DFT results

Formula & Space group & Case & Method & Remark & Surface energy [J/m²] \\
\hline
Sr5Ge2N6 & C2/c & (11-1) surface & r2SCAN & - & 0.86 \\
lithium calcium orthophosphate (LiCaPO₄) & P31c & (10-11) face & PBEsol & - & 0.77 \\
Be₂GeO₄ & I-4 & (100) face & r2SCAN & - & 1.45 \\
Na₃BSe₃ & P2₁/c & (102) face & r2SCAN & - & 0.27 \\
Y₂NbC₂ & P-3m1 & (0001) face & r2SCAN+rVV10 & - & 1.11 \\
K2Pt3HfS6 & R-3m & (0001) surface & r2SCAN+rVV10 & - & 0.26 \\
LaNdRhIrO₆ & Cm & (101) face & r2SCAN & may be polar & 1.53 \\
half-Heusler LiAuSb & - & (331) face & r2SCAN & - & 0.65 \\
NiCu4Al5 & C2/m & (11-2) surface, no spin & r2SCAN & - & 1.69 \\
BiInSe₂ & R-3m & (10-14) face & r2SCAN & - & 0.24 \\
Th₃As₄ & P4/nmm & (112) face & r2SCAN & - & 0.98 \\
silver(II) chloride (AgCl₂) & I4₁/amd & (101) face & r2SCAN+rVV10 & - & 0.22 \\